First-principles data

Compound, Symmetry, System, Method, Principal ¹⁷O hyperfine value (smallest in size) [MHz], Principal ¹⁷O hyperfine value (middle in size) [MHz], Principal ¹⁷O hyperfine value (largest in size) [MHz], Core-polarization part of the isotropic ¹⁷O hyperfine coupling [MHz]
α-Al2O3, R-3c, "Y(Al)-Zn(Al) complex, charge +1, spin 1, about C1 symmetry, nucleus: O with 4 Al at 1.86 to 2.00 Å, 4.7 Å from the atom with the most spin", HSE, 0.64, 0.67, -17.6, 4.94
monoclinic HfO2, P2_1/c, "vanadium dopant on a Hf site, charge 0, spin 1/2, about C1 symmetry, nucleus: O with 3 Hf at 2.14 to 2.25 Å and 1 V at 2.18 Å, 2.18 Å from the atom with the most spin", HSE, -2.53, 3.29, 7.01, -0.52